Computed values

| Compound | Space group | Case | Functional | Remark | Result |
|---|---|---|---|---|---|
| GeSe | - | freestanding sheet, +1.5% in-plane biaxial strain | DFT (r2SCAN) | - | hole effective mass mh* harmonically averaged over directions 0.243 m0 |
| LuY₂LaO₆ | P3m1 | - | DFT-PBE | - | hole effective mass mh* harmonically averaged over directions 1.279 m0 |
| ordered Mo₀.₂₅W₀.₇₅S₂ | Imm2 | biaxially strained by -1% in the (010) plane | PBE+D3(BJ) | - | hole effective mass mh* harmonically averaged over directions 0.703 m0; E_strain 3.485 meV atom⁻¹; mean in-plane stress σ∥ (positive = tensile) -3.094 GPa |
| AuK₅O₂I₂ | Pbam | under 1 GPa | DFT-PBEsol | doubtful: the result may have an error that comes from the set-up or the analysis | hole effective mass mh* harmonically averaged over directions 6.192 m0 |
| ordered Ge₀.₁₈₇₅Si₀.₈₁₂₅ | Cm | - | GLLB-SC | - | hole effective mass mh* harmonically averaged over directions 0.213 m0 |
| GaCo₄AuS₈ | F-43m | - | DFT-PBE | - | hole effective mass mh* harmonically averaged over directions 2.563 m0; Voigt–Reuss–Hill shear modulus 49.93 GPa; VRH Young's modulus 129.9 GPa; elastic constant C11 164.5 GPa; elastic constant C12 81.03 GPa |
| Mg₂GeSnO₆ | Cc | biaxially strained by +1% in the (100) plane | DFT-PBE | doubtful | hole effective mass mh* harmonically averaged over directions 5.585 m0 |
| ordered Hf₀.₇₅Ti₀.₂₅O₂ | Immm | under uniaxial strain of +1.5% in the [100] direction | DFT-PBEsol | - | hole effective mass mh* harmonically averaged over directions 1.919 m0; E_strain 3.049 meV atom⁻¹; uniaxial tensile stress (negative in compression) 5.625 GPa |